Calculated properties

CuSbS2O8 (Pm, #6) was studied in GW (G₀W₀@PBE), where its calculated band gap equals 1.35 eV.
Within PET-OMat-S (machine-learned potential), a sheet of ordered W0.5Mo0.5Te2 (+3% uniaxial strain along a shortest lattice vector) is found to have a total energy per atom referenced to zero strain of 7.244 meV per atom and a uniaxial stress as force per unit width (positive for tension) of 2.054 N/m.
Within SevenNet-0 (machine-learned potential), KLaTi2O6 (Amm2, #38) (remark: without LO-TO splitting) is found to have a highest Γ-point phonon frequency of 688 cm⁻¹.
Within PBEsol, La3Ti2N3O4 (I-4m2, #119) (-0.5% uniaxial strain along [001]) is found to have a volume per atom of 13.0 Å3/atom.